Task: estimate the transition-state theory on HSE06-D3(BJ)//r2SCAN+rVV10 result for the reaction O-H* + Ru(PhEt)(Et-chd) → O-Ru(Et-chd)(PhEt·H)* (Ru(PhEt)(Et-chd) = (1-ethyl-1,4-cyclohexadiene)(ethylbenzene)ruthenium) on amorphous SiO2 with 4.1×10¹⁴ OH/cm² (1.45 nm² supercell, gas pressure 10 Pa) (remark: r2SCAN+rVV10 missed its lab check on sticking probabilities; a lower path may exist; an approximate top, which may be no true saddle; one patch of a glass that a learned potential made; the adsorbed and transition states count from slightly different forms of the surface; the slab has a lower form; with estimated vibrations).
Answer: log10 of the rate constant of the reaction from the adsorbed state in s⁻¹ (250 °C) -0.5